First-principles data

| Compound | Space group | Case | Method | Remark | Result |
|---|---|---|---|---|---|
| amorphous SiO2 with 4.1 OH/nm² | - | reaction Mo(CO)6 → Mo(CO)5* + CO at a full inhibitor layer of bis(dimethylamino)dimethylsilane (bound by SiMe2(NMe2)2 + H* → SiC4H12N* + C2H7N; 2.1 per nm²), less one molecule per cell,, 1.45 nm² periodic slab model | r2SCAN+rVV10 | one patch of a glass that a learned potential made; the reference layer relaxed to a lower form; the slab has a lower form | reacting Mo-O distance at the transition state 3.10 Å; reacting Mo-C distance at the transition state 3.22 Å |
| MoOF4* + B* -> MoOF3* + BF* on Mo (110) | - | - | optB88-vdW//rev-vdW-DF2 | this method puts whole depositions too far uphill | reaction energy (each species adsorbed separately) -0.95 eV |
| the gas-phase dissociative ionization e⁻ + HN3 → N2 + NH⁺ + 2 e⁻ | - | parent molecule: hydrazoic acid | PBE0-D3(BJ)//ωB97X-D3(BJ) | a ground state's spin is unsure | thermochemical threshold energy at 0 K 14.70 eV |
| gas-phase dissociative ionization e⁻ + SiCl3(OMe) → SiCl2(OMe)⁺ + Cl + 2 e⁻ | - | - | r2SCAN-D4//ωB97X-D3(BJ) | not checked against measurements | thermochemical threshold energy at 0 K 12.06 eV |
| alpha-GaN | - | K replacing Ga (K_Ga), -2 charge state, excluding phonon scattering by free carriers, isotropic average | PBEsol (partly with r2SCAN force constants) + T-matrix and Boltzmann transport | the same calculation in r2SCAN missed its lab check on dopants that give free carriers; the defect's scattering is probably a little low | threshold defect concentration (lowering the lattice thermal conductivity at 300 K by 10%) 4.1e+18 cm⁻³; threshold defect concentration (lowering the lattice thermal conductivity at 300 K by 50%) 6e+19 cm⁻³ |
| inward migration of atomic hydrogen at the (100) surface of iridium | - | 1.7 × 10¹⁴ H atoms/cm², from the preferred adsorption site to the preferred site up to 2.15 Å below the surface, tunneling not included | rev-vdW-DF2 + harmonic transition-state theory | the real surface reconstructs, unlike this one; not fully relaxed | log10 of the rate constant in s⁻¹ (200 °C) -8.7; log10 of the rate constant in s⁻¹ (300 °C) -4.9; log10 of the rate constant in s⁻¹ (400 °C) -2.2 |
| H/In2O3(111) (bixbyite, 20.3 atoms nm⁻² adsorbed on the clean surface) | - | in-plane supercell area: 1.78 nm2 | r2SCAN+rVV10 | a rebuilt layer, which a real surface needn't reach; electrons probably enter the slab's conduction band, so it's sensitive to the cell and method | mean Bader charge before the modification (surface In bonded to 1 H of the added atoms) 1.90 e; mean Bader charge after the modification (surface In bonded to 1 H of the added atoms) 1.70 e; mean length of the intact back bonds to O before the modification (surface In bonded to 1 H of the added atoms) 2.165 Å; mean length of the intact back bonds to O after the modification (surface In bonded to 1 H of the added atoms) 2.211 Å |
| P at a subsurface interstitial site of Al-terminated θ-CuAl2(001) | - | 1.4 P atoms/nm², lowest-energy site 2.15–4.3 Å below the surface | rev-vdW-DF2 | a whole plane shifted sideways, so it may depend on the slab's size; metastable, as a structure with a displaced host atom lies lower | height of P above the clean surface's top atoms -2.48 Å; distance from P to the nearest Al 2.42 Å; distance from P to the nearest Cu 2.50 Å; Bader charge of P -1.83 e |
| beta-Si3N4 | - | Ti replacing Si (Ti_Si), charge -1, spin 1/2, about Cs symmetry, nucleus: Si with 4 N at 1.73 to 1.74 Å, 4.58 Å from the atom with the most spin | HSE | the isotropic part lacks core polarization | isotropic ²⁹Si hyperfine coupling a -6.39 MHz; axial ²⁹Si hyperfine coupling b (A∥ = a + 2b) -0.49 MHz |
| gas-phase dissociation Nb(vinyl)F4 → NbF4 + C2H3 | - | - | ωB97M-V//ωB97X-D3(BJ) | not checked against measurements | bond dissociation energy at 0 K 2.67 eV |
| W in place of one N atom 4.8 Å below the N-terminated ε-TaN(10-11) surface | - | tungsten relaxes away from the ideal site | r2SCAN+rVV10 on rescaled rev-vdW-DF2 geometries | the same calculation in rev-vdW-DF2 missed its lab check on pure metals; metastable, as a structure with a displaced host atom lies over 1 eV lower | substitution energy (W taken from solid W, N returned to gaseous NH3 minus 3/2 H2) 10.36 eV |
| gas-phase reaction Sc(Me-amd)3 → Sc(CH3NC(CH3)NCH2)(Me-amd) + HMe-amd | - | HMe-amd: N,N'-dimethylacetamidine, Me-amd: N,N'-dimethylacetamidinate | PBE0-D3(BJ) | a bond opens before this saddle, over an unknown barrier | magnitude of the transition state's imaginary frequency 837 cm-1; C-H distance in the transition state (breaking bond) 1.593 Å; Sc-N distance in the transition state (breaking bond) 3.115 Å; N-H distance in the transition state (forming bond) 1.20 Å |
| HfAl | Cmcm | stoichiometric crystal | r2SCAN + transition-state theory with r2SCAN vibrations | this method missed its lab check on diffusion in compounds; a lower path may exist | Arrhenius activation energy at 300 °C of the net-transport (not tracer) diffusivity of Al (along b) 4.89 eV; log10 of the net-transport (not tracer) diffusivity of Al in cm²/s at 100 °C (along b) -65.6; log10 of the net-transport (not tracer) diffusivity of Al in cm²/s at 300 °C (along b) -42.5; log10 of the net-transport (not tracer) diffusivity of Al in cm²/s at 400 °C (along b) -36.1; prefactor of the net-transport (not tracer) diffusivity of Al (along b) 3 cm²/s; activation volume of the net-transport (not tracer) diffusivity of Al (along b) 0.42 atomic volumes |
| gaseous SnMe3(CF3) | - | name: trimethyl(trifluoromethyl)tin | ωB97M-V//ωB97X-D3(BJ) | not checked against measurements; the ion is at best metastable; a dipole-bound anion wouldn't show in this basis | adiabatic electron affinity -0.10 eV |
| gas-phase abstraction Ti(N(CH3)2)3Cp + H → Ti(CH3NCH2)(N(CH3)2)2Cp + H2 | - | - | transition-state theory with Eckart tunneling on PW6B95-D3(BJ)//ωB97X-D3(BJ) | not checked against measurements | log10 of the rate constant in cm³ molecule⁻¹ s⁻¹ (100 °C, high-pressure limit) -10.9; log10 of the rate constant in cm³ molecule⁻¹ s⁻¹ (200 °C, high-pressure limit) -10.9; log10 of the rate constant in cm³ molecule⁻¹ s⁻¹ (300 °C, high-pressure limit) -10.9; log10 of the rate constant in cm³ molecule⁻¹ s⁻¹ (400 °C, high-pressure limit) -10.8 |
| P-substituted, otherwise H-terminated Ge(001)-2×1 (a single P, paired with the first atom in its dimer) | - | reaction Cl* + H* → HCl(g) (recombinative desorption) at neighbouring atoms of two dimers in one row (Ge-Cl and Ge-H), no hydrogen adsorbed on phosphorus, 2.56 nm^2 supercell | HSE06-D3(BJ)//r2SCAN+rVV10 | r2SCAN+rVV10 missed its lab check on barriers; no saddle was found | activation barrier 2.24 eV |
| gaseous TiO(OH) | - | name: hydroxooxotitanium | CCSD(T)//ωB97X-D3(BJ) | not checked against measurements; a ground state's spin is unsure | adiabatic electron affinity 1.19 eV |
| the reaction CH3CO* → CH3C* + O* on Rh(211) | - | - | rev-vdW-DF2 | not checked against measurements | reaction energy (each species adsorbed separately) -0.20 eV |
| unimolecular decomposition of CH2ClCH2Cl to 2 CH2Cl in the gas phase | - | parent molecule: 1,2-dichloroethane | ωB97M-V//ωB97X-D3(BJ) | not checked against measurements | bond dissociation energy at 0 K 3.67 eV |
| slab model of the monoclinic ZrO2 (010) surface (P21/c, free-standing, 6 cation layers) | - | under -1.5% biaxial strain, clean surfaces | r2SCAN+rVV10 | not checked against measurements | spacing between cation layers 1 and 2 (counted from the surface, mean of both faces) 2.444 Å; spacing between cation layers 2 and 3 (counted from the surface, mean of both faces) 2.699 Å; spacing between cation layers 3 and 4 (counted from the surface, mean of both faces) 2.629 Å |
| amorphous multicomponent oxide with In, Ga and Zn cations in a mole ratio of 2:3:1 | - | O atom (bonded to 1 In, 1 Ga and 2 Zn; to 1 In, 1 Ga and 1 Zn without the defect; 2.85 Å from the defect) at an O vacancy (charge +2; the missing O was bonded to 2 Ga and 1 Zn; nearest metals Zn at 1.6 Å, Ga at 2.4 Å, Ga at 2.7 Å, Zn at 3.5 Å and Ga at 3.5 Å) | HSE06 on r2SCAN geometries | such values missed their lab check; a learned potential made the glass | quadrupole coupling C_Q of ¹⁷O -1.58 MHz |
| [Al(NMe2)3]2 adsorbed on hydroxylated α-Al2O3(0001), with 15.3 bridging OH per nm² | - | undissociated, 0.73 molecules/nm² | r2SCAN+rVV10 | - | deformation energy of the surface 0.03 eV; deformation energy of the adsorbate 0.07 eV; interaction energy of the deformed adsorbate and surface -1.09 eV; nonlocal dispersion term of the adsorption energy -0.71 eV |
| Si-H bond cleavage in SiH(SiH3)2-H (Si cluster model) by aqueous F⁻ | - | associative pathway, 4 additional explicit waters, etchant concentration 1 mol/L | LC-ωPBE-D3(BJ)/SMD//B3LYP-D4 | this method missed its lab check; the change with temperature is unreliable | log10 of the Eyring rate per bond in s⁻¹ (80 °C, 1 mol/L of etchant) -5.7 |
| Ru(0001) (clean) vs. a-HfO2 (6.7 OH nm⁻²) | - | initial uptake of tetrakis(dimethylamido)hafnium after the inhibitor hexamethyldisilazane (100 Pa; a full layer wherever it stays), P_prec = 10 Pa | transition-state theory on optB88-vdW//r2SCAN+rVV10 (no better than guessing on published processes) | r2SCAN+rVV10 missed its lab check on sticking probabilities; first steps on ideal surfaces, not a film's selectivity; one patch of a glass that a learned potential made; the limits are for a further step that takes 1 s or no time; this approach missed its lab check on selectivity | lower limit of log10 of the uptake rate on Ru(0001) over that on HfO2 (150 °C) -4.5; lower limit of log10 of the uptake rate on Ru(0001) over that on HfO2 (250 °C) -3.5; upper limit of log10 of the uptake rate on Ru(0001) over that on HfO2 (150 °C) 7.9; upper limit of log10 of the uptake rate on Ru(0001) over that on HfO2 (250 °C) 6.1 |
| gas-phase ion-pair formation e⁻ + WF5(NHMe) → WF4(NHMe)⁺ + F⁻ + e⁻ | - | - | B2GP-PLYP-D3(BJ)//ωB97X-D3(BJ) | not checked against measurements | thermochemical threshold energy at 0 K 9.23 eV |
| unpassivated, adsorbate-free Si(001) surface, 2×1 | - | reaction NH3(g) → NH2* + H* (dissociative adsorption; NH2 goes to the Si atom and H to the Ge atom) at neighbouring atoms of two dimers in one row (bare Si and bare Ge), 2.36 nm² simulation cell | r2SCAN+rVV10 | this method missed its lab check on barriers; a state with two lone dangling bonds may have a lower, spin-polarized form; the adsorbed state is at another site | activation barrier (from the adsorbed state) 1.11 eV |
| amorphous-phase Ga2O3 | - | O atom (neighbours Ga at 1.88 Å (which has 5 O), Ga at 1.89 Å (3 O), Ga at 1.95 Å (6 O); 3.36 Å from the defect) at an O vacancy (charge +1; the missing O was bonded to 2 Ga; nearest metals Ga at 1.9 Å, Ga at 2.9 Å, Ga at 3.1 Å, Ga at 3.4 Å and Ga at 3.5 Å) | HSE06 on r2SCAN geometries | a learned potential made the glass; this form is never the stable one in HSE06 | net s spin on the atom (in its PAW sphere) 0.006 electrons; net p spin on the atom (in its PAW sphere) 0.067 electrons |
| amorphous multicomponent oxide with In, Ga and Zn cations in a mole ratio of 1:4:1 | - | Ga atom (bonded to 4 O; 3.39 Å from the defect) at an O vacancy holding one H (charge -1; as H on metal; the missing O was bonded to 3 Ga; nearest metals Ga at 1.8 Å, Ga at 2.0 Å, Ga at 2.3 Å, In at 2.8 Å and Ga at 2.9 Å) | r²SCAN | not checked against measurements; a learned potential made the glass; metals trap two of the electrons, and in HSE06 such forms are almost never as stable as charge +1; includes a lasting rearrangement of the glass; without the cell's charged background, about 0.2 eV higher per unit of positive charge; with the core hole its sign may differ | initial-state Ga 1s binding-energy shift (relative to its element's mean in the defect-free film) -0.07 eV; initial-state Ga 1s binding-energy shift (relative to the same atom without the defect) -0.02 eV |
| Cl2 adsorbed on bare rutile-phase TiO2(110) | - | undissociated, 0.87 molecules/nm² | ωB97M-V//r2SCAN+rVV10 | not checked against measurements; depends on the slab's thickness | adsorption energy (negative if bound) -0.59 eV |
| intermetallic Li2AgSn | Fm-3m | after r2SCAN structural relaxation | LAK | the lattice has imaginary phonons at 295 K in one or more functionals | mean Fermi velocity 10.9 ×10⁵ m/s |
| gaseous MoO(acac)2 | - | name: bis(acetylacetonato)oxomolybdenum | ωB97M-V//ωB97X-D3(BJ) | a ground state's spin is unsure | change in the anion's energy on relaxing from the neutral's geometry -0.09 eV |
| isolated neutral Rh–Pd atom pair | - | lowest-lying state found, central collision (b = 0), energy in the centre-of-mass frame | scalar-relativistic Hartree-Fock | not checked against measurements | distance of closest approach (at 3000 eV) 0.4984 Å |